formula  case  functional  effective coordination number of N  mean bond length of N [Å]
zb-GaN:Mg,Sn with Mg on 4.17% and Sn on 4.17% of cation sites  stress-free, one quasi-random Ga44Mg2Sn2N48 cell  r²SCAN+rVV10  4.0  1.953